B2 ZrRu by LAK => formation energy -0.78 eV/atom [measured: formation enthalpy = -150 kJ/mol (calorimetry)]
fluorite CdF2 in Fm-3m by PBEsol+D3(BJ) => energy relative to the P6222 structure -465.9 meV/atom
NiAs-type MoN in P63/mmc by PBEsol => density of states within about 0.2 eV of the Fermi level 0.794 states/eV per atom, mean Fermi velocity 3.686 10⁵ m/s
monoclinic Sb2FeNiS2 in No. 6 by PBE (remark: doubtful) => computed band gap 0.00 eV
Sr2HfTiO6 in Pmm2, -1.5% biaxial strain in the (010) plane by PET-OMat-S (machine-learned potential) => volume 13.1 Å³/atom
hexagonal Cd2SSe in No. 186 by SevenNet-l3i5 (machine-learned potential) => lowest optical phonon at the zone centre (negative if imaginary) 28.97 cm⁻¹
tetragonal Pb2ZrTiO6 in No. 99, +2.4% biaxial strain in the (001) plane, other dimensions held by PBEsol => lowest optical phonon at the zone centre (negative if imaginary) -136.3 cm⁻¹
monoclinic HfPtSe4 in No. 10, +2% biaxial strain in the (100) plane, other dimensions held by PBE+D3(BJ) => energy relative to the unstrained cell 7.170 meV/atom, mean in-plane stress, positive in tension 2.525 GPa
InP by PBE+D3(BJ) => electron effective mass 0.04 m_e [measured: electron mass = 0.079 m_e (band edge)]
tetragonal HgBa2CdO4 in No. 123, on the lattice of HgBa2CuO4 by PBEsol => mean distance to the nearest neighbour 2.188 Å, mean distance from the Cd site to its 4 nearest neighbours 1.936 Å
cubic PtAu7 in No. 225 by LDA (remark: doubtful: it includes the strain energy of another functional's geometry) => formation energy 0.06 eV/atom
monoclinic Cd2HgZnSe4 in No. 8, -1% biaxial strain in the (001) plane by PBE => longest distance from Hg to its first shell of neighbours 2.719 Å, strain normal to the (001) plane 1.120 %
rhombohedral PbGeCSe in No. 160 by rev-vdW-DF2 => volume 20.0 Å³/atom
trigonal Ag2CoAl in No. 156, at 2.5 GPa by r2SCAN => volume 14.7 Å³/atom
hexagonal WMoO2S2 in No. 187, -1% biaxial strain in the (0001) plane by PBE+D3(BJ) => lattice constant a 2.939 Å, lattice constant c 11.28 Å, density 7.396 g/cm³, mean distance to the nearest neighbour 2.224 Å, shortest distance from S to its first shell of neighbours 2.373 Å, longest distance from S to its first shell of neighbours 2.373 Å
monoclinic InGaAlN3 in No. 9, +1.6% uniaxial strain along [010] by PET-OMAD-S (machine-learned potential) => energy relative to the unstrained cell 2.251 meV/atom, uniaxial stress, positive in tension 3.658 GPa
rhombohedral Sb in No. 166, -1% biaxial strain in the (0001) plane by LDA => energy relative to the unstrained cell 2.087 meV/atom, mean in-plane stress, positive in tension -0.928 GPa
rhombohedral HgCl2 in No. 166 by r2SCAN => computed smallest direct gap 2.687 eV [measured: HgCl2 (Pnma): band gap = 4.4 eV]
GaAl3AsSb3 in Cm by PBEsol => electron effective mass 0.06 m_e
NbMoN2 in P-6m2 by PBEsol => lowest optical phonon at the zone centre (negative if imaginary) 185.6 cm⁻¹
SrIn2Ag in P4/mmm, +3% uniaxial strain along [100] by PBEsol => density of states within about 0.2 eV of the Fermi level 0.385 states/eV per atom, mean Fermi velocity 6.414 10⁵ m/s, uniaxial stress, positive in tension 1.407 GPa
InAlCdO4 in R3m, on the lattice of InAlZnO4 by PBEsol => static dielectric constant 9.3
trigonal K2PtC2 in No. 164, +3% uniaxial strain along [11-20], other dimensions held by PBE (remark: doubtful) => hole mass (harmonic mean over directions) 0.485 m_e
K2ZrWO6 in P4/mmm, at 3 GPa by revTPSS => density of states within about 0.2 eV of the Fermi level 0.095 states/eV per atom
InGaSeTe in P-6m2 by PBE+D3(BJ) => formation energy -0.35 eV/atom
tetragonal FeCoNiAl in No. 99, +4.5% shear strain between [100] and [001] by LDA => magnetic moment 1.03 μB/atom
InAl2N3 in Cm, +1.6% biaxial strain in the (100) plane, other dimensions held by PBE => energy relative to the unstrained cell 7.106 meV/atom, mean in-plane stress, positive in tension 5.801 GPa
HfGeSi2O8 in I-4m2 by PBEsol => density 5.938 g/cm³, mean distance to the nearest neighbour 1.699 Å, lattice constant a 6.375 Å, lattice constant c 5.989 Å, mean distance from the Ge site to its 8 nearest neighbours 2.109 Å
hexagonal Zn3AlPAs2 in No. 187 by PBEsol => formation energy -0.02 eV/atom
orthorhombic InNa3O2 in No. 47 by r²SCAN+D4 => formation energy -1.04 eV/atom
MgZn3S3Se in R3m, +1% uniaxial strain along [1-100] by mBJ => electron effective mass 0.27 m_e
hexagonal Ga2SeS in No. 187 by SevenNet-0+D3(BJ) (machine-learned potential) => shear modulus (Hill average) 13.40 GPa, Young's modulus (Hill average) 34.51 GPa, elastic constant C11 73.93 GPa, elastic constant C12 29.18 GPa, elastic constant C13 5.71 GPa, elastic constant C33 37.92 GPa